Calculated properties

[RPBE] Ni at the Σ5 (001) twist grain boundary in bcc Mo, 0.99 nm² per solute atom (remark: only its sign in r2SCAN was checked against measurements): ΔW_sep per solute atom (Rice-Wang), as-cleaved solute site, negative for embrittlement = -0.11 eV
[ωB97X-D3(BJ)] gaseous WCl4(OiPr)2⁺, doublet, cation of: tetrachlorodiisopropoxotungsten (remark: the ion is at best metastable): Hirshfeld atomic charge of W = 0.68 e, minimum Hirshfeld atomic charge q(Cl) = 0.01 e, most positive Hirshfeld charge on a single Cl atom = 0.04 e, Hirshfeld charge on each isopropoxo ligand = 0.11 e, Hirshfeld spin on W = 0.01, lowest Hirshfeld atomic spin density among the Cl atoms = 0.00
[LDA] antiparallel bilayer of CdI2-type ZnBr2 on SnSe2 in AbC CbA stacking, atomic planes listed from the bottom, A/B/C for anions, layers strained to share one in-plane unit cell (remark: not checked against measurements): energy measured from that of the AbC AcB stacking sequence = 58.07 meV per unit cell, interlayer separation measured between the facing planes of atoms = 3.761 angstrom, electrostatic potential difference (vacuum above minus vacuum below) = 63.6 mV
[HSE06] zinc-blende SiGe (space group F-43m), Ni on Si's site, an ordered alloy, in its lowest form at each charge (remark: a charge isn't stable at this strain; not checked against measurements): change in defect formation energy at +2% biaxial strain in the (001) plane, most favorable orientation, charge state +1, Fermi level at the VBM = 122 meV, strain-induced shift in formation energy for the lowest-energy defect orientation, uniaxial stress along [110], -1% strain, q = +1, EF = E_VBM = 13 meV